Simulation summary

compound & space group & method & result \\
\hline
orthorhombic Sr2GaSbTe5 & #36 & r²SCAN+rVV10 & hole effective mass along the a axis 0.27 mₑ; effective hole mass along the crystallographic c axis 0.32 mₑ; b-axis hole effective mass 1.6 mₑ \\
monoclinic gallium diiodide & #12 & r²SCAN+rVV10 & effective mass of holes at 25° to the c-axis 0.55 mₑ; b-axis hole effective mass 1.4 mₑ; effective mass of holes in a direction inclined at 6° to [101] 1.7 mₑ \\
monoclinic LaZrF7 & #4 & DFT-r2SCAN & b-axis hole effective mass 7.8 mₑ \\
tetragonal ordered Rb0.5K1.5Te & #115 & r²SCAN+rVV10 & effective mass of holes in the a–b plane 27 mₑ; effective hole mass along the crystallographic c axis 14 mₑ \\
orthorhombic LaMoN3 & #40 & DFT-r2SCAN & hole effective mass along the a axis 0.45 mₑ; b-axis hole effective mass 4.0 mₑ; effective hole mass along the crystallographic c axis 4.4 mₑ \\
wolframite-type MnMoO4 & P2/c & r²SCAN+U & hole effective mass mh* at 19° from the (001) normal 2.3 mₑ; valence-band hole effective mass at an angle of 19° to a 5.2 mₑ; b-axis hole effective mass 34 mₑ \\
monoclinic (N2H6)Br2·2H2O & #14 & r²SCAN+rVV10 & b-axis hole effective mass 6.2 mₑ; effective mass of holes at 6° to the c-axis 11 mₑ; hole effective mass at 6° from the normal to the bc plane 18 mₑ \\
K3Nd2SmSe6 & C2/m & r²SCAN+rVV10 & b-axis hole effective mass 0.54 mₑ; hole effective mass along the a axis 0.54 mₑ; hole effective mass mh* normal to the (001) plane 2.7 mₑ \\
tetragonal Sr4BiAsO & #107 & r²SCAN+rVV10 & effective mass of holes in the a–b plane 0.31 mₑ; effective hole mass along the crystallographic c axis 12 mₑ \\
tetragonal Rb4Mg3H10 & #139 & DFT-r2SCAN & effective mass of holes in the a–b plane 0.84 mₑ \\
monoclinic K2DyTmSe4 & #10 & r²SCAN+rVV10 & hole effective mass along the a axis 0.49 mₑ; b-axis hole effective mass 0.49 mₑ; hole effective mass mh* normal to the (001) plane 3.0 mₑ \\
CsBiSeS & R3m & r²SCAN+rVV10 & effective mass of holes in the a–b plane 1.3 mₑ; effective hole mass along the crystallographic c axis 4.9 mₑ \\